Calculated properties

formula; symmetry; case; functional; remark; density of states within about 0.2 eV of the Fermi level [states/eV per atom]
Ti₂Pd₃NiGe₃; Amm2; -; LDA; -; 0.975
TaTi₂Se₄Te₂; P3m1; -1% isotropic strain within the (0001) plane; LDA; doubtful: the average over energy may be far from the value at the Fermi level itself, and can even change the other way; 0.848